DFT results

With EAM (force field), we obtain for orthorhombic TiPtAl2 (space group Pmc21) a lowest Γ-point phonon frequency excluding acoustic modes (imaginary reported as negative) of 65.35 1/cm.
Calculations on MgCdSn2O6 (space group R3) (-2% biaxial strain in the (0001) plane) with GGA-PBEsol yield a lattice strain Δd/d_0 of the (0001) planes of 1.885 %.
Calculations on SnSe2 (space group I-42d) (on the lattice of SnS2) with GGA-PBEsol yield a lowest Γ-point phonon frequency excluding acoustic modes (imaginary reported as negative) of 38.24 1/cm.
With PET-OMat-S (machine-learned potential), we obtain for Y2ScAlN4 (space group R-3m) a cell volume per atom of 12.3 Å³/atom.